DFT results

r²SCAN run on SrMn₂Co₂Al₂Sn₂ (P4mm) finished: bulk modulus B0 = 70 GPa
r²SCAN+rVV10 run on Y₃HfO(OH)₁₁ (P1) finished: bulk modulus B0 = 93 GPa
r²SCAN run on Ca₅Fe₂(CO₃)₈ (P1) finished: bulk modulus B0 = 60 GPa
r²SCAN+rVV10 run on KV₃O₈ (potassium vanadium oxide) (P2₁/m) finished: bulk modulus B0 = 52 GPa
r²SCAN run on intermetallic MnNi₂ (I4/mmm) finished: bulk modulus B0 = 172 GPa
r²SCAN+U run on kusachiite (Bi₂CuO₄) finished: bulk modulus B0 = 61 GPa
r²SCAN run on AcNiO₃ (actinium nickel oxide) (Pm3̄m) finished: bulk modulus B0 = 190 GPa
r²SCAN run on Zn₄O₂NF (Pc) finished: bulk modulus B0 = 121 GPa